Relaxed structures from a DFT study of S on O's site next to Sr on Hf's site in HfO2 (P21/c); on the O site with 3 Hf at 2.04 to 2.14 Å

They can include metastable forms, forms that only their symmetry keeps from distorting, and reference structures, such as a clean host or a free molecule. Many lattices were held, and may come from another functional. Learned potentials proposed many of the starting structures, and made any amorphous part.

A supercell with the defect (47 Hf, 95 O, 1 S and 1 Sr atoms, charge +2), relaxed in r2SCAN:
144
Lattice="-4.2489 10.3633 -5.2169 4.2489 10.3633 5.2169 11.0918 -5.1816 -5.2374" pbc="T T T"
O 6.126 6.563 -7.82
O 6.518 3.701 -7.711
O 6.585 9.132 -7.706
O 8.768 6.143 -7.102
O 8.481 11.26 -7.064
O 8.469 0.85 -7.028
O 3.35 6.028 -7.031
Hf 5.093 4.954 -6.774
Hf 5.04 10.171 -6.765
Hf 2.237 7.56 -6.362
Hf 7.277 2.354 -6.342
O 9.03 3.558 -6.21
Hf 7.103 7.639 -6.249
O 9.034 -1.732 -6.035
O 3.887 3.47 -6.002
O 3.914 8.635 -6.028
O 8.945 8.717 -5.99
O -1.366 8.911 -5.68
O 10.872 -3.896 -5.408
O 5.737 1.254 -5.355
O 10.833 1.264 -5.365
O 0.621 6.427 -5.367
O 10.895 11.549 -5.354
O 5.661 6.42 -5.272
O 10.899 6.449 -5.292
O 0.639 11.646 -5.338
O 5.686 11.607 -5.339
O 1.12 9.087 -5.157
O 6.238 3.924 -5.129
O 6.171 9.09 -5.09
O 8.056 6.842 -4.523
O 8.011 12.011 -4.47
O 8.055 1.751 -4.45
O 2.881 6.908 -4.408
O 2.923 12.089 -4.428
O -2.085 12.198 -4.279
Hf 4.667 2.792 -4.155
Hf 9.756 2.811 -4.153
Hf -0.32 7.78 -4.232
Hf 9.664 13.127 -4.156
Hf -0.225 13.241 -4.167
Hf 9.8 -2.437 -4.118
Hf 4.61 7.957 -4.094
Hf 9.741 7.99 -4.131
Hf 4.656 13.168 -4.148
Sr -3.112 10.134 -3.84
Hf 6.88 0.208 -3.735
Hf 11.962 0.244 -3.719
Hf 1.811 5.333 -3.69
Hf 6.86 5.392 -3.714
Hf 12.011 5.422 -3.652
Hf 1.794 10.573 -3.735
Hf 6.833 10.566 -3.689
Hf 11.971 10.557 -3.71
Hf 6.865 15.755 -3.723
O 8.569 -0.889 -3.45
O 8.592 4.319 -3.465
O 3.495 4.281 -3.392
O 8.528 9.423 -3.387
O 3.444 9.464 -3.399
O 8.542 14.646 -3.42
O 3.474 14.679 -3.417
O 10.381 1.38 -2.755
O 10.39 11.623 -2.766
O 5.286 1.317 -2.737
O 0.237 6.445 -2.725
O 5.285 6.507 -2.699
O 10.401 6.531 -2.725
O 0.264 11.619 -2.731
O 5.275 11.683 -2.726
S -2.144 12.733 -2.706
O 5.302 16.878 -2.737
O 0.436 8.989 -2.619
O 5.794 -1.327 -2.523
O 0.684 3.827 -2.492
O 5.808 3.84 -2.522
O 10.881 3.871 -2.536
O 5.763 9.019 -2.494
O 10.906 9.028 -2.525
O 0.727 14.232 -2.499
O 5.79 14.189 -2.517
O 7.598 0.88 -1.851
O 2.502 0.909 -1.757
O 2.524 6.016 -1.79
O 7.626 6.088 -1.846
O 12.724 6.079 -1.82
O 2.48 11.19 -1.789
O 7.621 11.254 -1.844
O 2.562 16.494 -1.775
Hf 4.245 15.304 -1.566
Hf 4.22 -0.194 -1.518
Hf -0.918 4.949 -1.511
Hf 4.255 4.961 -1.513
Hf 9.331 4.985 -1.546
Hf 9.326 10.142 -1.545
Hf 4.223 10.151 -1.507
Hf -0.894 15.364 -1.531
Hf -0.666 10.148 -1.34
Hf 1.296 2.41 -1.112
Hf 6.468 2.386 -1.142
Hf 11.5 2.381 -1.119
Hf 1.354 7.493 -1.09
Hf 6.436 7.564 -1.087
Hf 11.55 7.573 -1.086
Hf 6.449 12.729 -1.089
Hf 1.373 12.76 -1.07
Hf 1.288 17.95 -1.078
O 3.104 3.441 -0.779
O 8.165 3.459 -0.84
O 13.103 3.529 -0.813
O 3.02 8.636 -0.828
O 8.117 8.695 -0.761
O 3.065 13.824 -0.821
O 9.979 6.448 -0.125
O 4.868 6.455 -0.092
O 4.871 11.628 -0.114
O 0.014 19.255 -0.076
O 0.274 3.916 0.14
O 10.439 3.925 0.094
O 5.47 3.99 0.084
O 0.302 9.092 0.131
O 5.338 9.118 0.11
O 10.465 9.109 0.085
O 0.224 14.247 0.106
O 5.37 14.293 0.104
O 2.046 6.93 0.783
O 7.208 6.899 0.783
O 12.307 6.889 0.796
O 7.207 12.038 0.796
O 2.095 12.097 0.812
O 2.032 17.413 0.928
Hf 3.787 7.997 1.081
Hf 8.912 7.998 1.081
Hf 3.808 13.164 1.085
Hf 6.041 5.461 1.541
Hf 5.998 10.575 1.539
O 2.678 4.45 1.704
O 2.614 9.496 1.812
O 2.636 14.705 1.778
O 7.666 9.405 1.925
O 4.447 6.542 2.515
O 4.45 11.697 2.477
O 4.944 9.042 2.705
Hf 3.331 10.141 3.707
